Calculated properties

- nickel(II) orthosilicate (Fd-3m), P_Ni, 1 in 8: DFT (r2SCAN) unit cell dimension a 8.159 Å, volume change per atom 4.149 %
- Sb4Te2S (R-3m): r2SCAN+D3(BJ) unit cell dimension a 4.192 Å, unit-cell parameter c 41.86 Å
- Mg2ZrRh (F-43m), Sn_Mg (next to 4 Mg and 4 Zr), 1 in 16: DFT (r2SCAN) unit cell dimension a 6.617 Å, mean distance between the dopant and its 8 nearest neighbours 2.899 Å, volume change per atom 0.378 %
- Ag2ZnIn2S5 (Cm): DFT (r2SCAN) unit cell dimension a 20.96 Å, lattice constant b 3.984 Å, unit-cell parameter c 5.843 Å, crystal density 4.753 g/cm3, average nearest-neighbor distance ⟨dNN⟩ 2.423 Å, lattice parameter β (conventional cell) 106.1 °
- Ba2Zn4In3Sn (P-4m2), Au_Zn (site 2 of 3), 1 in 16: DFT (r2SCAN) unit cell dimension a 4.733 Å, unit-cell parameter c 11.43 Å, mean distance between the dopant and its 4 nearest neighbours 2.783 Å, volume change per atom 0.344 %
- gamma′-TiCo3, Re_Ti, 1 in 8: DFT (r2SCAN) (remark: doubtful) unit cell dimension a 3.574 Å, mean distance between the dopant and its 12 nearest neighbours 2.502 Å, volume change per atom -0.983 %
- Sc4SiTe3 (P2/c), S_Te (site 1 of 3), 1 in 12: DFT (r2SCAN) unit cell dimension a 7.113 Å, lattice constant b 8.127 Å, unit-cell parameter c 6.993 Å, mean distance between the dopant and its 6 nearest neighbours 2.738 Å, volume change per atom -2.294 %
- Ba3Cu2O5, (010)-cut slab, about 8 Å thick (on the ordered crystal's own axes): DFT (PBEsol) unit cell dimension a 3.770 Å, lattice constant b 20.76 Å, average nearest-neighbor distance ⟨dNN⟩ 2.093 Å, z_max − z_min of the atomic positions 6.812 Å
- La3Ru2Sn7 (P2/m), Ga_Sn (site 2 of 4), 1 in 14: DFT (r2SCAN) unit cell dimension a 4.694 Å, lattice constant b 4.713 Å, unit-cell parameter c 14.11 Å, mean dopant–nearest-neighbour distance 2.412 Å, volume change per atom -1.132 %
- HfWO5 (Cc), Ta substituting for W, 1 in 4: DFT (r2SCAN) unit cell dimension a 13.01 Å, lattice constant b 4.902 Å, unit-cell parameter c 5.594 Å, mean distance between the dopant and its 6 nearest neighbours 2.015 Å, volume change per atom 0.011 %
- Mg2InSbN4 (Pmn21), Ga substituting for Mg, 1 in 16: DFT (r2SCAN) unit cell dimension a 6.849 Å, lattice constant b 5.928 Å, unit-cell parameter c 5.492 Å, mean distance between the dopant and its 4 nearest neighbours 1.980 Å, volume change per atom 0.090 %
- Sc5CSe4 (I4/m), I substituting for Se, 1 in 12: DFT (r2SCAN) unit cell dimension a 8.535 Å, unit-cell parameter c 5.337 Å, mean distance between the dopant and its 6 nearest neighbours 2.939 Å, volume change per atom 2.149 %
- CuHfNS (R-3m), P_S, 1 in 8: DFT (r2SCAN) unit cell dimension a 3.631 Å, unit-cell parameter c 29.54 Å, mean distance between the dopant and its 4 nearest neighbours 2.258 Å, volume change per atom 0.329 %
- FeCoGaSi (F-43m): DFT (r2SCAN) unit cell dimension a 5.574 Å
- NbW5Mo2 (I4/mmm): DFT (r2SCAN) unit cell dimension a 6.354 Å, unit-cell parameter c 6.359 Å
- NbAu2 (P6/mmm), Ni_Au, 1 in 18: DFT (r2SCAN) unit cell dimension a 4.636 Å, unit-cell parameter c 2.733 Å, mean distance between the dopant and its 11 nearest neighbours 2.802 Å, volume change per atom -1.477 %